Computed values

FeRh (space group Pmma) | GGA-PBEsol (remark: not the ground state) | electronic density of states near the Fermi level (within about 0.2 eV) 1.588 states/eV per atom | spin polarization around the Fermi energy 37.98 % | largest local spin magnetic moment μ_spin 1.827 μ_B [observed: FeRh (CsCl type, Pm-3m): ordered moment 3.3 μB (for Fe, antiferromagnetic phase, neutron diffraction)]
SnSi3 (space group Cmcm) | WC | electronic density of states near the Fermi level (within about 0.2 eV) 0.178 states/eV per atom
hexagonal CoCN2 (space group No. 194) | r²SCAN | electronic density of states near the Fermi level (within about 0.2 eV) 0.333 states/eV per atom
LaAuZnAs2 (space group P3m1) | LDA | electronic density of states near the Fermi level (within about 0.2 eV) 0.064 states/eV per atom
tetragonal ordered Ta0.375Nb0.625 (space group No. 123) | r²SCAN+D3(BJ)+SOC | electronic density of states near the Fermi level (within about 0.2 eV) 1.414 states/eV per atom
orthorhombic MoP2 (space group No. 36), under biaxial strain of -1% in the (100) plane | HSE06 | electronic density of states near the Fermi level (within about 0.2 eV) 0.127 states/eV per atom | E_strain 4.090 meV atom⁻¹ | average in-plane stress (σ_xx + σ_yy)/2 (tensile > 0) -4.581 GPa
FeNi5 (space group P-6m2) | GGA-PBEsol | electronic density of states near the Fermi level (within about 0.2 eV) 1.441 states/eV per atom | spin polarization around the Fermi energy -72.36 % | shear modulus (VRH average) 91.72 GPa | E_VRH 241.3 GPa | c11 359.6 GPa | c12 166.0 GPa
trigonal Cu2ScCaSi2 (space group No. 164), using the CaScCu2Ge2 cell parameters | HSE06 | electronic density of states near the Fermi level (within about 0.2 eV) 0.313 states/eV per atom